Simulation summary

Sc transport along the (101̄2)/[12̄10] symmetric tilt grain boundary in hexagonal close-packed Ru by GGA-PBEsol (remark: the same calculation in r2SCAN missed its lab check) → activation energy including any defect formation (along [1-210]) 3.88 eV, activation energy including any defect formation (along [10-1-1]) 4.71 eV, activation energy in the easiest direction minus the bulk's -1.19 eV, activation energy in the easiest direction minus the bulk's, plus the segregation energy -2.07 eV
amorphous In-Ga-Zn oxide (In:Ga:Zn = 1:3:6), Zn atom (neighbours O at 1.96, 1.98 and 2.05 Å; H at 1.58 Å; nearest metal Zn at 2.87 Å; 1.58 Å from the defect) at interstitial H (charge -1; as H on metal; nearest metals Zn at 1.6 Å, In at 2.2 Å, Zn at 2.6 Å, Ga at 2.7 Å and Ga at 3.1 Å) by r²SCAN (remark: such values missed their lab check; a learned potential made the glass; usually not the lowest form at this charge; includes a lasting rearrangement of the glass) → quadrupole coupling C_Q of ⁶⁷Zn 24.5 MHz, field-gradient asymmetry η 0.50
beryllium- and germanium-codoped wurtzite AlN, with 16.7% and 16.7% of cation sites occupied, respectively, 0 GPa, one Al₃₂Be₈Ge₈N₄₈ quasirandom supercell, lowest of the unconstrained ferroelectric switching paths found, 48 formula units by r²SCAN (remark: not checked against measurements) → switching barrier 86.0 meV per formula unit
the reaction Rh(acac)(cod)* → Rh(cyclo[CH2CH2CHCHCH2CHCHCH])(acac)* + H* on Rh(111) precovered with 11.4 Al per nm², 1.57 nm² cell, acac: acetylacetonate, cod: 1,5-cyclooctadiene by harmonic transition-state theory on r²SCAN+rVV10//rev-vdW-DF2 (remark: the same calculation in rev-vdW-DF2 missed its lab check on clean surfaces' barriers; a bond is so stretched that an adsorbate may be little more than its pieces; the layer has a lower arrangement that the search missed; the search may have missed a lower arrangement of the layer; the slab's lower magnetic state isn't used; may be too fast, as any rise to the separated fragments isn't counted) → log10 of the forward rate constant in s⁻¹ (200 °C) 0.0, log10 of the forward rate constant in s⁻¹ (300 °C) 2.2, log10 of the forward rate constant in s⁻¹ (400 °C) 3.8
clean Ir(111), band of the C-H stretch of CH bonded to two C, Ir and Ru (one mode per cell) at the reacting site after the step Ru(EtCp)2 → C14H17Ru* + H* (Ru(EtCp)2 dissociates at a C-H bond of an ethyl's CH3), 1.0 nm² surface cell by GGA-PBEsol (remark: the product may have lower forms) → mean length of the stretching bonds 1.169 Å
polar orthorhombic (Pca21) HfO2 with Sc on 6.25% of the cation sites and compensating vacancies on 1.56% of the O sites, (001) film at +3% biaxial strain, one quasi-random Hf30Sc2O63 cell, lowest unconstrained path found for polarization reversal in 32 formula units by LDA (remark: not checked against measurements; the path passes a structure below both polar states; its saddle is one of uniform reversal) → switching barrier 16.6 meV per formula unit
bixbyite Y₂O₃(111) with 9.3 O nm⁻² substituted by S, starting from the clean surface, 1.94 nm² supercell by r²SCAN+rVV10 (remark: a rebuilt layer, which a real surface needn't reach; from a provisional projection) → mean S-Y ICOHP (added S bonded to 3 Y) -3.56 eV, mean S-Y bond order ICOBI (added S bonded to 3 Y) 0.65
amorphous InGaZnO4, Zn atom (bonded to 3 O; to 4 O without the defect; 2.26 Å from the defect) at an O vacancy (charge +2; the missing O was bonded to 4 Zn; nearest metals Zn at 2.3 Å, Zn at 2.4 Å, Zn at 2.4 Å, Zn at 3.3 Å and Zn at 3.4 Å) by LAK on r²SCAN geometries (remark: such values missed their lab check; a learned potential made the glass) → quadrupole coupling C_Q of ⁶⁷Zn 47.5 MHz
amorphous gallium-zinc oxide (1:5 Ga:Zn), O atom (bonded to 1 Ga and 3 Zn; to 1 Ga and 2 Zn without the defect; 2.84 Å from the defect) at interstitial H (charge -1; as a hydroxyl; nearest metals Zn at 2.3 Å, Zn at 2.4 Å, Zn at 2.6 Å, Ga at 2.6 Å and Zn at 2.6 Å) by r²SCAN (remark: not checked against measurements; a learned potential made the glass; metals trap two of the electrons, and in HSE06 such forms are almost never as stable as charge +1; includes a lasting rearrangement of the glass; without the cell's charged background, about 0.2 eV higher per unit of positive charge; with the core hole its sign may differ) → initial-state O 1s binding-energy shift (relative to its element's mean in the defect-free film) 0.04 eV, initial-state O 1s binding-energy shift (relative to the same atom without the defect) 0.70 eV
amorphous indium-gallium oxide (1:2 In:Ga), O atom (bonded to 1 In and 2 Ga at 1.91 to 2.15 Å), sample 5, generated by quenching, no defect introduced by r²SCAN (remark: such values missed their lab check; a learned potential made the glass) → quadrupole coupling C_Q of ¹⁷O 3.38 MHz, field-gradient asymmetry η 0.84
a single Pt adatom on 4H-SiC(0001), with one H on each top Si atom by transition-state theory on r²SCAN+rVV10 (remark: this method missed its lab check on barriers; it has partly or wholly broken a bond of the surface) → rate per path of hopping in the easiest direction (25 °C) 6.5e+07 s⁻¹, rate per path of hopping in the easiest direction (100 °C) 5.2e+08 s⁻¹, rate per path of hopping in the easiest direction (250 °C) 5.6e+09 s⁻¹, rate per path of hopping in the easiest direction (400 °C) 2.1e+10 s⁻¹
V_O–S complex near the a-Al₂O₃/a-InGaZnO₄ interface, depth in a-InGaZnO₄ = 2.4 Å, relative to interface 1 by HISS (remark: one site in one model; a nearby site is lower; a lower state of another sort isn't counted; a lower structure may be missing; the passivant doesn't stay bonded at the defect; includes a wider rearrangement of the stack; an unsure charge correction; not checked against measurements) → binding energy (positive if bound) relative to a free S atom (Fermi level at the VBM of amorphous InGaZnO4) 13.23 eV, binding energy (positive if bound) relative to a free S atom (Fermi level at mid-gap of amorphous InGaZnO4) 6.13 eV
amorphous In-Zn oxide (In:Zn = 5:1), O atom (bonded to 4 In; 2.96 Å from the defect) at an O vacancy (charge 0; the missing O was bonded to 3 In and 1 Zn; nearest metals In at 2.0 Å, In at 2.2 Å, In at 2.5 Å, Zn at 3.3 Å and In at 3.5 Å) by LAK on r²SCAN geometries (remark: such values missed their lab check; a learned potential made the glass; it may ionize in a larger cell) → quadrupole coupling C_Q of ¹⁷O -2.46 MHz
ordered ZnSe₀.₂₅S₀.₇₅ in P4̄3m, Bᵢ, alloy with an ordered atomic arrangement by r²SCAN with HSE06 band edges (remark: a lower state may be missing; an unsure finite-size correction) → zero phonon line (hole capture at charge +2) 1.53 eV, relaxation energy (hole capture at charge +2) 0.72 eV, mean phonon energy (hole capture at charge +2) 44 meV, lower bound on the Huang Rhys factor (hole capture at charge +2) 16.4, classical barrier to nonradiative capture (hole capture at charge +2) 0.23 eV, emission width at 300 K (hole capture at charge +2) 0.50 eV
W-O bond breaking by HF₂⁻(aq) in WO₃ modeled as a WO₂(OH)-OWO₂OH cluster, 2 added explicit waters, c(etchant) = 1 mol/L, via initial addition of the new group to the metal by ωB97M-V/SMD//B3LYP-D4 (remark: this method missed its lab check; includes the metal's uptake of water; the metal may hold too few waters; forms with a further bridge, which can be much lower, were left out) → Gibbs energy of the reactant complex relative to the separated reactants (25 °C) -46.8 kJ/mol, Gibbs energy of the first transition state relative to the separated reactants (W-F forms, 25 °C) -35.2 kJ/mol, Gibbs energy of the first intermediate relative to the separated reactants (with the bond whole and a new group other than water on the metal, 25 °C) -63.8 kJ/mol, Gibbs energy of the second transition state relative to the separated reactants (W-F forms and H transfer, 25 °C) -52.0 kJ/mol, Gibbs energy of the second intermediate relative to the separated reactants (with the bond whole and a new group other than water on the metal, 25 °C) -97.7 kJ/mol, Gibbs energy of the product complex relative to the separated reactants (25 °C) -71.8 kJ/mol
CH₂CH adsorbed on RuAl(110) exposing both Al and Ru atoms by optB88-vdW//rev-vdW-DF2 (remark: the same calculation in rev-vdW-DF2 missed its lab check; some starts fell apart, so it may be short-lived) → formation energy (against CH4(g) and H2(g)) 1.51 eV